{"formula": "monoclinic CaMgMn3O8", "sg": "Cm, #8", "xc": "TPSS", "remark": "doubtful: it includes the strain energy of another functional's geometry", "mixing energy relative to Ca2Mn3O8 and Mg2Mn3O8 in the C2/m structure [meV per atom]": 16.89}